DFT results

Calculations on a Ga dangling bond (backed by three N) near the interface of SiO2 on GaN(1-100) (0.6 Å into the GaN from interface 1) with DFT-HSE06 (remark: one site in one model; this method missed its lab check) yield an isotropic Ga-69 hyperfine coupling of the atom with the most spin (charge state 0) of 3971.8 MHz.